Computed values

With r²SCAN, we obtain for Ag5CrSi2O8 (C2) a magnetic moment per atom of 0.19 μB per atom.
Calculations on orthorhombic CrW2CN2 (Imm2) with r²SCAN (remark: not the ground state) yield a magnetic moment per atom of 0.45 μB per atom.
With r²SCAN, we obtain for MnNiSe2 (P-3m1) (on the lattice of FeNiSe2) (remark: doubtful) a magnetic moment per atom of 0.74 μB per atom.
With PBE+U, we obtain for triclinic LiCrMo2O8 (P-1) a magnetic moment per atom of 0.25 μB per atom.
Calculations on RbVF3 (P63/mmc) with GGA-PBEsol (remark: doubtful: it relaxed to a cell whose proportions differ from the given one's by over 8%) yield a magnetic moment per atom of 0.48 μB per atom.
Calculations on rhombohedral vanadium(II) oxide (R-3m) (-1% uniaxial strain along [0001]) with PBEsol+U yield a magnetic moment per atom of 0.00 μB per atom.
Calculations on hexagonal Cu2NiSe3 (P-6m2) with GGA-PBE yield a magnetic moment per atom of 0.10 μB per atom.
With GGA-PBEsol, we obtain for trigonal Mo2CuCo (P3m1) a magnetic moment per atom of 0.16 μB per atom.
Calculations on monoclinic TiCu3O4 (P2/m) with GGA-PBEsol yield a magnetic moment per atom of 0.12 μB per atom.
Calculations on monoclinic LaV4Ag3O12 (C2/m) with PBE+U yield a magnetic moment per atom of 0.01 μB per atom.
Calculations on tetragonal chromium(IV) oxide (P4_2nm) with GGA-PBEsol (remark: not the ground state) yield a magnetic moment per atom of 0.00 μB per atom. Experiment gives CrO2 (rutile, P42/mnm) a saturation moment per atom of 0.67 μB (0 K).
With GGA-PBE, we obtain for orthorhombic MnFe2Ru2Ni7 (Pmmm) a magnetic moment per atom of 0.95 μB per atom.
With r²SCAN, we obtain for Ti3InO6 (R3) a magnetic moment per atom of 0.30 μB per atom.
Calculations on tetragonal NdFeCoGe2 (I-4m2) with GGA-PBEsol yield a magnetic moment per atom of 0.68 μB per atom.
Calculations on tetragonal Sr2RuSnO6 (I4/m) with RPBE yield a magnetic moment per atom of 0.20 μB per atom.
Calculations on CaFeSi2O6 hedenbergite (-2.25% uniaxial strain along [001], other dimensions held) with GGA-PBEsol yield a magnetic moment per atom of 0.40 μB per atom.
With GGA-PBEsol, we obtain for CsCl-type TmCd a magnetic moment per atom of 0.64 μB per atom.
Calculations on monoclinic MgMnGe2N4 (Cm) with LDA yield a magnetic moment per atom of 0.61 μB per atom.
Calculations on FeMnCuNi (Pmmm) (on the lattice of FeMnPdNi) with GGA-PBE yield a magnetic moment per atom of 1.78 μB per atom.
With GGA-PBE, we obtain for L12 Ni3Ge (on the lattice of Ni3Si) a magnetic moment per atom of 0.00 μB per atom.
With GGA-PBE, we obtain for orthorhombic VOS (Cmmm) a magnetic moment per atom of 0.32 μB per atom.
With PBE0, we obtain for VBrCl (Cm) (at 0.5 GPa) a magnetic moment per atom of 0.00 μB per atom.
Calculations on cubic Cr2CoGa (Fm-3m) (at 3 GPa) with GGA-PBE yield a magnetic moment per atom of 1.46 μB per atom.
With GGA-PBE, we obtain for rutile iron difluoride (P4_2/mnm) (+1.12% shear strain between [110] and [001]) a magnetic moment per atom of 0.00 μB per atom. In experiments on FeF2 (amorphous), the saturation moment per atom is 1.3 μB (film, approximate; saturated at high field, below 21 K, magnetization).
Calculations on tetragonal CoNiAl2 (P4/mmm) with revTPSS yield a magnetic moment per atom of 0.15 μB per atom.
With GGA-PBE, we obtain for MgCuF4 (Cmmm) (on the lattice of MgMnF4) a magnetic moment per atom of 0.17 μB per atom.
Calculations on LiVPO5 (Aem2) with r²SCAN yield a magnetic moment per atom of 0.12 μB per atom.
With GGA-PBE, we obtain for a 2D sheet of chromium germanium tritelluride a magnetic moment per atom of 0.60 μB per atom.
Calculations on Sr2CrSO6 (I4/m) with r²SCAN yield a magnetic moment per atom of 0.40 μB per atom.
With r²SCAN, we obtain for WCo3PtFe3 (P-4m2) a magnetic moment per atom of 1.29 μB per atom.
With GGA-PBEsol, we obtain for tetragonal MnFe3 (P4/mmm) a magnetic moment per atom of 1.79 μB per atom.
Calculations on SrFeO2 (P4/mmm) (spins alternating (100) planes) with LDA yield a magnetic moment per atom of 0.00 μB per atom.